Cl diffusion along the (10-12)[1-210] symmetric tilt grain boundary in hcp Ru by DFT-PBEsol (remark: the same calculation in r2SCAN missed its lab check) -> energy penalty for substitutional occupancy by Cl relative to its most stable state there 0.00 eV, energy of the Cl–vacancy complex on Ru sites above the most stable Cl configuration there 0.95 eV, relative energy of the Cl interstitial or interstitialcy, referenced to the most stable Cl state there 1.07 eV
Cl diffusion along the coincidence interface of Cu(111) with Al-terminated wurtzite AlN(0001), periodic interface cell with 13:9 surface cells, 13.9° between the lattices, AlN strain -2.2% × -2.2% by DFT-r2SCAN (remark: this method missed its lab check; an idealized interface) -> energy penalty for substitutional occupancy by Cl relative to its most stable state there 0.00 eV, energy of the Cl–vacancy complex on Cu sites above the most stable Cl configuration there 0.48 eV, relative energy of the Cl interstitial or interstitialcy, referenced to the most stable Cl state there 1.68 eV